Calculated properties

Within LC-ωPBE-D3(BJ)/SMD//B3LYP-D4, the aqueous cleavage of the Zn-O bond of Zn(OH)(H2O)2-OSn(OH)3 (a cluster model of an oxide of In, Ga, Zn or Sn, such as IGZO or ITO) by H2O2 (keeping its O-O bond) (plus 3 explicit H2O, etchant conc. 1 M, route beginning with attachment of the incoming group to the metal) (remark: this method missed its lab check; the change with temperature is unreliable; the metal has fewer neighbors than in many solids, so may react far more easily than its film; the metal may hold too few waters; ωB97M-V's barriers on metals are below measured ones; forms with a further bridge, which can be much lower, were left out) is found to have a log10 of the Eyring rate per bond in s⁻¹ (80 °C, 1 mol/L of etchant) of 6.7.